B2GP-PLYP-D3(BJ)//ωB97X-D3(BJ) gives the gas-phase dissociation LaCl2(NHtBu) → LaCl(NHtBu) + Cl (remark: not checked against measurements) a 0 K bond dissociation energy of 5.33 eV.
RPBE//rev-vdW-DF2 predicts that the reaction Si2H6* → 2 SiH3* on Si-terminated CoSi2(111) precovered with 1.3 iPr-amd per nm² (1.49 nm² cell, iPr-amd: N,N'-diisopropylacetamidinate) (remark: the clean surface's cell may differ in width) has an E_TS(covered) − E_TS(clean), both relative to the gas phase of 1.17 eV.